DFT results

single O vacancy in the near-interface region of an amorphous SiO$_2$/(-201)-oriented β-Ga$_2$O$_3$ structure, 1.0 Å deep, β-Ga$_2$O$_3$ side of interface 1 by HISS (remark: one site in one model; a metastable level in HSE06; a nearby site is lower; a lower state of another sort isn't counted; the same calculation in HSE06 missed its lab check) -> (+2/+1) charge transition level above the VBM of β-Ga$_2$O$_3$ 3.29 eV